Computed values

Ta₃NbN₄O₄ (Cm, monoclinic); r²SCAN; mixing energy relative to TaNO and NbNO in the C2/m structure: 4.278 meV atom⁻¹
HfTaSe (P4/nmm), sheet, 2 layers; r2SCAN+rVV10; mean density of states in a window of roughly ±0.2 eV centred on E_F: 0.567 states/eV per atom
Pt₃Si (Pnma, orthorhombic), substitutional copper impurity at the platinum site (site 2 of 2), substituted fraction x = 1/24; r²SCAN; cell parameter a: 5.652 Å; b-axis lattice constant: 7.561 Å; c: 5.533 Å; mean distance between the dopant and its 2 nearest neighbours: 2.570 Å; atomic volume change ΔΩ/Ω_0: -0.397 %
Pd₂P₂O₇ (C2/c, monoclinic); HISS; theoretical maximum bandgap in the neighbourhood of the Fermi energy: 4.175 eV; theoretical E_LUMO − E_HOMO: 4.175 eV
(100) CdZn₄O₅ surface (I4̄, tetragonal), 3.7 Å thin film; HSE; theoretical direct band gap: 2.772 eV
Ca3Zn2Cd2 (Immm); r²SCAN; ΔE_f: -0.30 eV per atom
alpha-Si₃N₄, substitutional gold impurity at the silicon site (site 2 of 2), substituted fraction x = 1/12; PBEsol+SOC (remark: doubtful); net spin magnetization integrated over the cell: 0.482 μB; largest on-site spin moment: 0.092 μB; highest atom-resolved orbital moment m_L in absolute value: 0.081 μB
(100) SrRuSi₃ surface (I4mm, tetragonal), 6.3 Å thin film; r2SCAN+SOC; mean density of states in a window of roughly ±0.2 eV centred on E_F: 0.477 states/eV per atom
(110) Ta₄MoCr surface (P4/mmm, tetragonal), 6.7 Å thin film; r²SCAN; surface energy per unit area: 2.83 J/m2
In₃GaAl₂P₃Sb₂As (R3, rhombohedral); GGA-PBEsol; theoretical band gap E_g: 0.00 eV
SrH2PbO2Br2 (Cm), (010) surface, 6.0 Å film; GGA-PBEsol; valence band maximum below the vacuum level: 5.44 eV
Cu3Au-type Pt₃Sn, substitutional copper impurity at the tin site, Cu doping level: 12.5%; SCAN+rVV10; mean density of states in a window of roughly ±0.4 eV centred on E_F: 0.464 states/eV per atom
Mg₂Cd₃HgS₆ (Cm, monoclinic), substitutional bismuth impurity at the sulfur site (next to 3 Cd and 1 Mg), substituted fraction x = 1/18; HSE; net spin magnetization integrated over the cell: 1 μB; largest on-site spin moment: 0.320 μB
NiAgCu₂ (P4/mmm, tetragonal), substitutional iron impurity at the nickel site, substituted fraction x = 1/8; PET-OMat-S (machine-learned potential); substitutional energy: 0.43 eV
(0001) Cu₄Al surface (P3̄m1, trigonal), 20.3 Å thin film; DFT-LDA (remark: doubtful: it includes the strain energy of another functional's geometry); surface energy per unit area: 1.78 J/m2
InGa₂TeSe₂ (P3m1, trigonal); HSE06+D3(BJ); theoretical maximum bandgap in the neighbourhood of the Fermi energy: 0.908 eV; theoretical E_LUMO − E_HOMO: 0.908 eV